First-principles data

Within r2SCAN, CHf2N2Ti (I4/mmm) is found to have a product of resistivity and electron mean free path along the c direction of 25.02 10⁻¹⁶ Ω m².

Within r2SCAN, SiY2 (I4/mcm) is found to have a product of resistivity and electron mean free path along the c direction of 14.51 10⁻¹⁶ Ω m².

Within r2SCAN, MgNScTi2 (P4/mmm) is found to have a product of resistivity and electron mean free path along the c direction of 13.98 10⁻¹⁶ Ω m².

Li2Pt3 (P-3m1) (same cell size and shape as Pt3Ag2) was studied in r2SCAN, where its product of resistivity and electron mean free path along the c direction equals 444.8 10⁻¹⁶ Ω m².